HSE06 + SOC predicts that free holes in beta-lithium beryllium silicate has a Seebeck coefficient at 900 K (doping 1e+18 per cm³) of 844 μV/K, a Seebeck coefficient at 900 K (doping 1e+19 per cm³) of 646 μV/K, a Seebeck coefficient at 900 K (doping 1e+20 per cm³) of 448 μV/K and a Seebeck coefficient at 900 K (doping 1e+21 per cm³) of 254 μV/K.
HSE06 + SOC gives electron carriers in CaGa2P2 (space group P63/mmc) a Seebeck coefficient at 900 K (doping 1e+18 per cm³) of -403 μV/K, a Seebeck coefficient at 900 K (doping 1e+19 per cm³) of -484 μV/K, a Seebeck coefficient at 900 K (doping 1e+20 per cm³) of -294 μV/K and a Seebeck coefficient at 900 K (doping 1e+21 per cm³) of -120 μV/K.
HSE06 + SOC gives electrons in KLaO2 (space group R-3m) a Seebeck coefficient at 900 K (doping 1e+18 per cm³) of -710 μV/K, a Seebeck coefficient at 900 K (doping 1e+19 per cm³) of -511 μV/K, a Seebeck coefficient at 900 K (doping 1e+20 per cm³) of -316 μV/K and a Seebeck coefficient at 900 K (doping 1e+21 per cm³) of -141 μV/K.
HSE06 + SOC gives electron carriers in palladium(II) diphosphate (Pd2P2O7) (space group C2/c) a Seebeck coefficient at 900 K (doping 1e+18 per cm³) of -768 μV/K, a Seebeck coefficient at 900 K (doping 1e+19 per cm³) of -570 μV/K, a Seebeck coefficient at 900 K (doping 1e+20 per cm³) of -373 μV/K and a Seebeck coefficient at 900 K (doping 1e+21 per cm³) of -183 μV/K.
r²SCAN + SOC gives holes in TlSb4F13 (space group I-4) (remark: The holes are so heavy that they may hop rather than move in bands, which the calculation assumes) a Seebeck coefficient at 900 K (doping 1e+18 per cm³) of 791 μV/K, a Seebeck coefficient at 900 K (doping 1e+19 per cm³) of 593 μV/K, a Seebeck coefficient at 900 K (doping 1e+20 per cm³) of 394 μV/K and a Seebeck coefficient at 900 K (doping 1e+21 per cm³) of 194 μV/K.
r²SCAN + SOC predicts that electron carriers in Ba7Cl2F12 (space group P-6) has a Seebeck coefficient at 900 K (doping 1e+18 per cm³) of -583 μV/K, a Seebeck coefficient at 900 K (doping 1e+19 per cm³) of -385 μV/K, a Seebeck coefficient at 900 K (doping 1e+20 per cm³) of -195 μV/K and a Seebeck coefficient at 900 K (doping 1e+21 per cm³) of -44 μV/K.
HSE06 + SOC predicts that holes in Ga2TeSe2 (space group Cc) has a Seebeck coefficient at 900 K (doping 1e+18 per cm³) of 638 μV/K, a Seebeck coefficient at 900 K (doping 1e+19 per cm³) of 441 μV/K, a Seebeck coefficient at 900 K (doping 1e+20 per cm³) of 253 μV/K and a Seebeck coefficient at 900 K (doping 1e+21 per cm³) of 108 μV/K.
HSE06 + SOC predicts that holes in CuGeON (space group Pmc21) has a Seebeck coefficient at 900 K (doping 1e+18 per cm³) of 680 μV/K, a Seebeck coefficient at 900 K (doping 1e+19 per cm³) of 482 μV/K, a Seebeck coefficient at 900 K (doping 1e+20 per cm³) of 285 μV/K and a Seebeck coefficient at 900 K (doping 1e+21 per cm³) of 101 μV/K.
r²SCAN + SOC predicts that electron carriers in C2H3KS3 (space group P21/c) has a Seebeck coefficient at 900 K (doping 1e+18 per cm³) of -771 μV/K, a Seebeck coefficient at 900 K (doping 1e+19 per cm³) of -573 μV/K, a Seebeck coefficient at 900 K (doping 1e+20 per cm³) of -374 μV/K and a Seebeck coefficient at 900 K (doping 1e+21 per cm³) of -172 μV/K.
r²SCAN + SOC predicts that electron carriers in O10SnTi4 (space group P-1) has a Seebeck coefficient at 900 K (doping 1e+18 per cm³) of -774 μV/K, a Seebeck coefficient at 900 K (doping 1e+19 per cm³) of -576 μV/K, a Seebeck coefficient at 900 K (doping 1e+20 per cm³) of -379 μV/K and a Seebeck coefficient at 900 K (doping 1e+21 per cm³) of -193 μV/K.
r²SCAN + SOC gives free holes in HfNi4Sb4Ti2 (space group I-42m) (remark: The undoped crystal's own electrons and holes change the coefficient by 10 μV/K or more up to 10¹⁸ per cm³ at 600 K and up to 10¹⁹ at 900 K, and the second set's often at heavier doping and lower temperature too. Those values, of which some even have their sign reversed, hang on the gap, and on giving electrons and holes the same relaxation time. HSE06 gives these bands a gap of 0.88 eV) a Seebeck coefficient at 900 K (doping 1e+18 per cm³) of -63 μV/K, a Seebeck coefficient at 900 K (doping 1e+19 per cm³) of 277 μV/K, a Seebeck coefficient at 900 K (doping 1e+20 per cm³) of 416 μV/K and a Seebeck coefficient at 900 K (doping 1e+21 per cm³) of 227 μV/K.
r²SCAN + SOC predicts that electron carriers in rock-salt strontium sulphide (space group Fm-3m) has a Seebeck coefficient at 900 K (doping 1e+18 per cm³) of -640 μV/K, a Seebeck coefficient at 900 K (doping 1e+19 per cm³) of -442 μV/K, a Seebeck coefficient at 900 K (doping 1e+20 per cm³) of -249 μV/K and a Seebeck coefficient at 900 K (doping 1e+21 per cm³) of -90 μV/K.